Calculated properties

Crystal	Symmetry	Functional	Result
TaNb3V4O20	Pm	r²SCAN shifted to the HSE06 gap	long-wavelength index of refraction 2.10; electronic dielectric constant 4.40; 589 nm refractive index 2.20; Δn (long-wavelength limit) 0.024; birefringence (λ = 589 nm) 0.024; reciprocal dispersive power 14
KTl2GaF6	Fm-3m	r²SCAN shifted to the HSE06 gap	long-wavelength index of refraction 1.68; electronic dielectric constant 2.82; 589 nm refractive index 1.70; reciprocal dispersive power 39; photon energy at which the direct absorption coefficient reaches 1 μm⁻¹ 5.89 eV; calculated E_onset − Eg 0.00 eV
C32H30N4O10	P-1	r²SCAN+rVV10 shifted to the HSE06 gap	long-wavelength index of refraction 1.80; electronic dielectric constant 3.26; 589 nm refractive index 1.88; Δn (long-wavelength limit) 0.434; birefringence (λ = 589 nm) 0.531; reciprocal dispersive power 14
Bi2MgHfO6	R3	r²SCAN shifted to the HSE06 gap with spin–orbit coupling	long-wavelength index of refraction 2.30; electronic dielectric constant 5.28; 589 nm refractive index 2.40; Δn (long-wavelength limit) 0.059; birefringence (λ = 589 nm) 0.078; reciprocal dispersive power 17
FeSb2Se4	C2/m	r²SCAN+rVV10 shifted to the HSE06 gap	long-wavelength index of refraction 3.54; electronic dielectric constant 12.5; 589 nm refractive index 4.40; Δn (long-wavelength limit) 0.405; birefringence (λ = 589 nm) 0.797; photon energy at which the direct absorption coefficient reaches 1 μm⁻¹ 1.59 eV
ordered TlBr0.25Cl0.75	Pmmm	r²SCAN shifted to the HSE06 gap with spin–orbit coupling	long-wavelength index of refraction 2.36; electronic dielectric constant 5.58; 589 nm refractive index 2.54; Δn (long-wavelength limit) 0.002; birefringence (λ = 589 nm) 0.009; photon energy at which the direct absorption coefficient reaches 1 μm⁻¹ 2.43 eV
Ir(SO4)2	C2/m	r²SCAN+rVV10 shifted to the HSE06 gap	long-wavelength index of refraction 1.98; electronic dielectric constant 3.93; 589 nm refractive index 2.27; Δn (long-wavelength limit) 0.501; birefringence (λ = 589 nm) 1.019; photon energy at which the direct absorption coefficient reaches 1 μm⁻¹ 2.17 eV
SeF	P1	r²SCAN+rVV10 shifted to the HSE06 gap	long-wavelength index of refraction 2.19; electronic dielectric constant 4.78; 589 nm refractive index 2.38; Δn (long-wavelength limit) 0.475; birefringence (λ = 589 nm) 0.654; photon energy at which the direct absorption coefficient reaches 1 μm⁻¹ 2.65 eV
NiPS	Pbcn	r²SCAN+rVV10 shifted to the HSE06 gap	long-wavelength index of refraction 3.28; electronic dielectric constant 10.8; 589 nm refractive index 3.80; Δn (long-wavelength limit) 0.479; birefringence (λ = 589 nm) 0.479; photon energy at which the direct absorption coefficient reaches 1 μm⁻¹ 2.24 eV
Mn2Ti3Sb(PO4)6	R3	r²SCAN+U shifted to the HSE06 gap	long-wavelength index of refraction 1.85; electronic dielectric constant 3.44; 589 nm refractive index 1.88; Δn (long-wavelength limit) 0.042; birefringence (λ = 589 nm) 0.154; photon energy at which the direct absorption coefficient reaches 1 μm⁻¹ 1.99 eV
Na3OBr	Pm-3m	r²SCAN shifted to the HSE06 gap	long-wavelength index of refraction 1.68; electronic dielectric constant 2.83; 589 nm refractive index 1.73; reciprocal dispersive power 20; photon energy at which the direct absorption coefficient reaches 1 μm⁻¹ 3.40 eV; calculated E_onset − Eg 0.01 eV
CsCeZn2Br8	R-3	r²SCAN+U shifted to the HSE06 gap	long-wavelength index of refraction 1.74; electronic dielectric constant 3.03; 589 nm refractive index 1.77; Δn (long-wavelength limit) 0.013; birefringence (λ = 589 nm) 0.015; reciprocal dispersive power 40